First-principles data

| Formula | System | Functional | Remark | Forward energy barrier from the beginning of the minimum-energy path [eV] | Reverse activation barrier E_a,r with respect to the adsorbed products [eV] |
|---|---|---|---|---|---|
| non-crystalline SiO2 bearing 4.1 surface OH groups per nm² | reaction O-H* + O-Pd(hfac)* → (O)2Pd* + Hhfac (later ligand exchange; following O-H* + Pd(hfac)2 → O-Pd(hfac)* + Hhfac; the grafted Pd is bonded to one O and one OH of the surface), 1.45 nm² cell | r²SCAN+rVV10 | this method missed its lab check on barriers; may be largely strain; one patch of a glass that a learned potential made | 1.39 | 0.08 |